the reaction Mo(N(CH3)2)4* → Mo(CH3NCH2)(N(CH3)2)3* + H* on Mo(110) precovered with 3.4 N(CH3)2 per nm², 1.75 nm² cell / rev-vdW-DF2 (remark: this method missed its lab check on clean surfaces' barriers; the barrier may be too low, as DFT didn't follow the whole path) / intrinsic activation energy of the surface step, from the adsorbed reactant: 0.22 eV / transition-state energy referenced to the vapour-phase reactant: -0.64 eV / E$_{TS}$(covered) − E$_{TS}$(clean), both relative to the gas phase: 2.97 eV
breakdown of Ru(C$_{2}$H$_{5}$)(CO)$_{2}$ already adsorbed on ruthenium (10-11) into Ru(C$_{2}$H$_{5}$)(CO)* and CO* / rev-vdW-DF2 (remark: this method missed its lab check) / intrinsic activation energy of the surface step, from the adsorbed reactant: 0.09 eV
decomposition of C$_{2}$H$_{5}$* to CH$_{3}$CH* and H* on the Sc/Si-terminated (010) surface of ScSi indexed with c < a < b / RPBE//rev-vdW-DF2 / intrinsic activation energy of the surface step, from the adsorbed reactant: 1.74 eV
breakdown of CHCH$_{2}$CCCH already adsorbed on rhodium (211) into CH$_{2}$CCCH* and CH* / rev-vdW-DF2 (remark: this method missed its lab check) / intrinsic activation energy of the surface step, from the adsorbed reactant: 0.72 eV
reaction Hhfac* → hfac* + H* on Ir(211), Hhfac: hexafluoroacetylacetone (enol), hfac: hexafluoroacetylacetonate / rev-vdW-DF2 (remark: this method missed its lab check) / intrinsic activation energy of the surface step, from the adsorbed reactant: 0.78 eV / transition-state energy referenced to the vapour-phase reactant: -1.63 eV
elementary step SiH$_{3}$Cl* → SiH$_{3}$* + Cl* at the Ni/Si-terminated (111) surface of NiSi / r2SCAN+rVV10//rev-vdW-DF2 (remark: the same calculation in rev-vdW-DF2 missed its lab check; a lower path, on which other bonds change too, may exist) / intrinsic activation energy of the surface step, from the adsorbed reactant: 0.44 eV / transition-state energy referenced to the vapour-phase reactant: 0.08 eV
cyclo[C(CHCH$_{3}$)CHCHCHCH]* -> cyclo[C(CHCH$_{3}$)CCHCHCH]* + H* on Si-terminated NiSi$_{2}$(111) / rev-vdW-DF2 (remark: this method missed its lab check) / intrinsic activation energy of the surface step, from the adsorbed reactant: 1.65 eV / transition-state energy referenced to the vapour-phase reactant: -0.56 eV
SiClF(ads) → SiF(ads) + Cl(ads) on hexagonal MoSi$_{2}$(10-11) (Si termination) / optB88-vdW//rev-vdW-DF2 (remark: the same calculation in rev-vdW-DF2 missed its lab check; the surface itself rearranges) / intrinsic activation energy of the surface step, from the adsorbed reactant: 0.48 eV